First-principles data

Task: estimate the r2SCAN result for a neutral N vacancy (site 2 of 3) in Sc4InN5 (space group R-3m) (30-atom cell, from the pure elements).
Answer: ΔE$_{f}$ 2.36 eV

Q: What does r2SCAN give for beta-SiC?
A: The max. Γ phonon freq. (computed cell) is 834.8 cm-1.

In the lab, ZrN (rock-salt, Fm-3m) shows a formation enthalpy of -88 kcal/mol (298 K).
Q: What does PBEsol give for ZrN (space group P6$_{3}$/mmc)?
A: The enthalpy of formation is -1.92 eV atom⁻¹.

Task: estimate the r2SCAN result for CaCrO4 (space group I41/amd).
Answer: reciprocal of the direction-averaged inverse hole effective mass 4.654 mₑ